Calculated properties

1. Fe3Co4Ge (No. 123), at 8 gigapascals: AM05 mean atomic volume 10.7 A^3/atom
2. NaAgF2 (P21/m): CHGNet 0.3.0 (machine-learned potential) mean atomic volume 14.4 A^3/atom
3. ordered In0.5Ga0.5Se (No. 156), at 0.5 gigapascals: r2SCAN+D3(BJ) mean atomic volume 26.5 A^3/atom
4. Cu3VS3Se (No. 160), [11-20] axis strained uniaxially by -0.75%: DFT (PBEsol) mean atomic volume 19.2 A^3/atom